DFT results

- Cu₃GeS₄ (space group No. 31), (010) surface plane: r2SCAN+rVV10 work function 5.69 eV
- Mg2CdAs2 (space group Fdd2), carriers: both: HSE06 electron mass in HSE06, in the lightest direction 0.09 mₑ, electron mass in HSE06, in the heaviest direction 0.11 mₑ, assured density-of-states mass of the electrons in HSE06 0.09 mₑ, complexity factor of the electrons in HSE06 0.9, assured complexity factor of the electrons in HSE06 0.9, least vertical distance from the electrons' band to the next, near its edge, in HSE06 0.11 eV
- InGaO₃ (space group No. 148): r²SCAN bulk modulus 202 GPa
- TiB₂O₅ (space group No. 160): r2SCAN+U volume 9.8 Å³ per atom